Task: estimate the r²SCAN+rVV10//rev-vdW-DF2 result for the reaction N₂H₄* + I* → NH₂NH* + HI* on Mo(110) precovered with 5.3 I per nm² (1.12 nm² of surface per periodic cell) (remark: the same calculation in rev-vdW-DF2 missed its lab check on clean surfaces' barriers; the layer rearranges into a higher form than its reference, and a lower one may exist; the barrier may be too high, as the path starts above the reactants' lowest state).
Answer: activation energy Ea (reference: reactants adsorbed separately) 1.90 eV

Q: What does r²SCAN+rVV10//rev-vdW-DF2 give for the reaction Ru(EtCp)2* + H* → Ru(EtCp)* + EtCpH* on Al/Ru-terminated RuAl(110) (EtCpH: 1-ethylcyclopentadiene) (remark: the same calculation in rev-vdW-DF2 missed its lab check; the path may rise further; only an estimate, as no saddle converged; the slab's lower magnetic state isn't used)?
A: The activation energy Ea (reference: reactants adsorbed separately) is 2.08 eV.

Q: What does r²SCAN+rVV10//rev-vdW-DF2 give for the reaction WH2Cp2* + H* → WH2(Cp)* + CpH* on W(110) (remark: the same calculation in rev-vdW-DF2 missed its lab check; an adsorbate's ring lies on the surface, and has nearly left its metal; the saddle is only one stage's, and another may be higher; the barrier may be far too high, as the path may not begin at the reactant's lowest pose; DFT didn't follow the whole path)?
A: The activation energy Ea (reference: reactants adsorbed separately) is 1.49 eV.

Task: estimate the rev-vdW-DF2 result for the surface step Ir(hfac)* + O* → Ir* + CF₃C(O)₂CHC(CF₃)O* on Ir(100) (hfac: hexafluoroacetylacetonate) (remark: this method missed its lab check; only an estimate, as no saddle converged).
Answer: activation energy Ea (reference: reactants adsorbed separately) 1.41 eV